1. substrate-free Hf₀.₅Zr₀.₅O₂ film 3 cation layers thick, cut parallel to the (201) plane of the antipolar Pbca crystal, indices in the a, b, c = 10.0, 5.2, 5.1 Å setting, Hf/Zr alternating plane by plane, adsorbate-free: r²SCAN on r²SCAN+rVV10 geometries (remark: not checked against measurements; the film left that phase as it relaxed, and what it became depends on the search) slab energy in excess of the bulk crystal divided by the total area of both surfaces 1.460 J m⁻², ΔE vs. bulk monoclinic (P21/c) 1174.2 meV per cation, magnitude of the vacuum potential step across the slab 0.04 eV